compound & case & functional & remark & result \\
\hline
a free-standing (101) film of 6 cation layers cut from tetragonal (P42/nmc) HfO2 & indexed on a 3.6 × 3.6 × 5.2 Å cell, bare, doped with 1 Si for Hf per 45 Å² cell, dopants in the middle layers & PBEsol on r²SCAN+rVV10 geometries & not checked against measurements & solution energy (taking up α-cristobalite and giving off monoclinic HfO2) 0.744 eV per Si; magnitude of the change on doping in the vacuum-level step 0.10 eV \\
vacuum-separated Hf$_{0.5}$Zr$_{0.5}$O$_2$ (100) slab containing 6 cation planes and constructed from the non-centrosymmetric orthorhombic structure (space group Pca2_1) & polar axis c, Hf and Zr in alternate planes, 1×2 cell, bare, doped with 1 Si for Hf per 51 Å² cell, dopants in the second cation layer at the face with the lower vacuum level before doping & r²SCAN on r²SCAN+rVV10 geometries & not checked against measurements; the doped film is only metastable & solution energy (taking up α-cristobalite and giving off monoclinic HfO2) 0.331 eV per Si; change on doping in the vacuum-level step (face with the higher vacuum level before doping minus face with the lower vacuum level before doping) -0.07 eV \\